DFT results

Compound, Symmetry, Theory, Remark, "E_mix (ref. HgGaAlS₃Se and HgGaAlTe₃Se, both P1) [meV atom⁻¹]"
HgGaAlTe₂SSe, "P1, No. 1", PBE0, doubtful: it includes the strain energy of another functional's geometry, 12.37